Calculated properties

Compound	Symmetry	Theory	Width of the photon-energy range with hyperbolic dispersion [eV]	Average interband contribution to Im(ε) in the 800–2500 nm range
tetragonal NiPtZnAl	P4mm, tetragonal	r2SCAN	0.00	27
orthorhombic Ba$_3$Pt$_2$Zn$_3$	Cmcm, orthorhombic	r2SCAN	0.00	32
orthorhombic ZrCu$_6$Zn$_6$	Immm, orthorhombic	r2SCAN	0.00	64
orthorhombic La$_2$YAl$_2$	Immm, orthorhombic	r2SCAN	0.00	36
tetragonal La$_2$YPd$_4$Sn$_3$	P$\bar{4}$m2, tetragonal	r2SCAN	0.00	33
rhombohedral LaAu$_3$Ga$_7$	R$\bar{3}$c, rhombohedral	r2SCAN	0.00	51
hexagonal Sc$_4$AuAlC$_2$	P$\bar{6}$m2, hexagonal	r2SCAN	0.00	23
rhombohedral Cs$_2$Zn$_3$ScF$_{12}$	R$\bar{3}$m, rhombohedral	r2SCAN	0.55	1.5
trigonal AgNb$_2$S$_4$	P3m1, trigonal	r2SCAN+rVV10	0.42	1.6
orthorhombic Nb$_3$V$_3$Ir$_2$	Pmm2, orthorhombic	r2SCAN	0.00	64
tetragonal ordered Zr$_{0.2}$Ti$_{0.8}$	I4/m, tetragonal	r2SCAN	0.00	43
orthorhombic CaCuGa	Pnma, orthorhombic	r2SCAN	0.00	36
rhombohedral Sr$_2$Al$_3$Sn	R$\bar{3}$m, rhombohedral	r2SCAN	0.00	40
tetragonal Ca$_2$Rh$_3$CuAs$_4$	P$\bar{4}$m2, tetragonal	r2SCAN	0.00	32
monoclinic Hf$_2$Pd$_3$Zn$_2$	C2/m, monoclinic	r2SCAN	0.00	42
tetragonal In$_3$Te	P4/mmm, tetragonal	r2SCAN+rVV10	0.15	50
orthorhombic YPd$_5$Al$_7$	Imm2, orthorhombic	r2SCAN	0.00	53
tetragonal BaPd$_4$Al$_8$	I4/mmm, tetragonal	r2SCAN	0.00	36
PtBi2Te	Pnma	r2SCAN+rVV10	0.00	51
orthorhombic La$_3$Au$_9$Ga$_2$	Immm, orthorhombic	r2SCAN	0.00	50
monoclinic Ca$_3$Ni$_4$Ge$_2$	C2/m, monoclinic	r2SCAN	0.18	27
Y3Ag2Zn	P4/mmm	r2SCAN	0.00	35
tetragonal MgRhSn	P4/nmm, tetragonal	r2SCAN	0.00	21
orthorhombic Ca$_2$Zn$_3$In	Fmmm, orthorhombic	r2SCAN	0.00	28
orthorhombic Pt$_7$Zn$_{12}$	Pbam, orthorhombic	r2SCAN	0.60	30
hexagonal Sc$_2$CrCo$_3$	P6$_3$/mmc, hexagonal	r2SCAN	0.00	45
orthorhombic LaNi$_2$Ga$_2$	Fddd, orthorhombic	r2SCAN	0.00	37
Sc2Pd4CuSn	R-3m	r2SCAN	0.00	33
orthorhombic EuMgPd	Pnma, orthorhombic	r2SCAN	0.00	39
tetragonal Ba$_2$Ir$_3$PtSb$_4$	P$\bar{4}$m2, tetragonal	r2SCAN	0.00	31
orthorhombic Sr$_3$Pd$_3$Sn	Cmcm, orthorhombic	r2SCAN	0.00	34
Ca3Zn4Al2	C2/m	r2SCAN	0.00	37